Simulation summary

revPBE run on TlBiSe2 (R-3m), -1% biaxial strain in the (0001) plane finished: energy difference ΔE with respect to the unstrained lattice = 1.223 meV/atom, mean in-plane stress σ_∥ (positive = tensile) = -0.616 GPa
MACE-MPA-0 (machine-learned potential) run on TaCo3 (R-3m), +1.5% uniaxial strain along [0001] finished: energy difference ΔE with respect to the unstrained lattice = 2.655 meV/atom, uniaxial stress (tension positive) = 4.616 GPa
PET-OMat-S+D3(BJ) (machine-learned potential) run on NiRuGe2 (Pmn21), -3% biaxial strain in the (010) plane finished: energy difference ΔE with respect to the unstrained lattice = 13.58 meV/atom, mean in-plane stress σ_∥ (positive = tensile) = -5.045 GPa
PBEsol run on R-Nb2O5, +1.5% uniaxial strain along [010], other dimensions held (remark: doubtful) finished: energy difference ΔE with respect to the unstrained lattice = 2.917 meV/atom